First-principles data

[DFT (LDA)] Sc4CuTe [P21/m]: density of states within about 0.4 eV of the Fermi level = 1.157 states/eV per atom
[r2SCAN+SOC] ScTi2PtN [I4/mcm]: density of states within about 0.2 eV of the Fermi level = 0.360 states/eV per atom
[DFT-PBEsol] Mg2Sn2PAs3 [C2], S replacing P, sublattice concentration 1/4: substitution energy = -0.41 eV
[PBEsol+SOC] TiRuFeGe(110) slab [F-43m], 4.2 Å thick film (remark: doubtful: it includes the strain energy of another functional's geometry): surface energy = 2.34 J/m²
[r2SCAN+rVV10] Ga5Al3N4P4 [Pm], neutral P-site vacancy (site 4 of 4), relative to the pure elements, supercell of 32 atoms: defect formation energy = 1.95 eV
[DFT-PBEsol] Rb2Au2SeTe [Amm2], (010) surface, 10.5 Å film (remark: doubtful: the cells may differ in a second way, such as a distortion that only some of them made, so their differences needn't come from the stated change): ionization potential = 4.28 eV
[DFT (r2SCAN)] CdSn3Se4 [R-3m], neutral Cd-on-Sn antisite defect (site 2 of 2), 32-site supercell: calculated gap between filled and empty levels = 0.102 eV
[hybrid DFT (HSE06)] MnZnF4 [Pnc2], neutral Zn-on-Mn antisite defect, 24-site supercell (remark: not the ground state): calculated widest gap near the Fermi level = 3.804 eV, calculated gap between filled and empty levels = 3.804 eV, net spin moment of the cell = 15 μB, largest spin moment on one atom = 4.450 μB
[hybrid DFT (HSE06)] Pb3STeSe [C2/m] (remark: doubtful: it includes the strain energy of another functional's geometry): energy of mixing from Pb3STe2 and Pb3SSe2 in the P-3m1 structure = 13.94 meV/atom
[MS2] Ti4BiSb3 [R3] (remark: doubtful: it includes the strain energy of another functional's geometry): energy of mixing from TiBi and TiSb in the P213 structure = 6.358 meV/atom
[SCAN+rVV10] Hf2Pt9Zn [P4/mmm], Zr replacing Hf, sublattice concentration 1/8: density of states within about 0.4 eV of the Fermi level = 0.455 states/eV per atom
[hybrid DFT (HSE06)] AgCu2PS4 [Pmn21], Ti replacing P, sublattice concentration 1/4: calculated widest gap near the Fermi level = 2.318 eV, calculated gap between filled and empty levels = 0.000 eV
[r2SCAN+SOC] rhombohedral BaBiO3 [R-3]: calculated band gap = 0.30 eV
[HSE12] ZnAlSbTe(11-20) slab [R3m], 4.3 Å thick film: electron affinity = 3.12 eV
[HSE03+SOC] Nb4Ru [C2/m], (001) surface, 8.5 Å film: density of states within about 0.2 eV of the Fermi level = 0.788 states/eV per atom
[DFT-PBEsol] CaVF5 [C2/c]: largest spin moment on one atom = 1.582 μB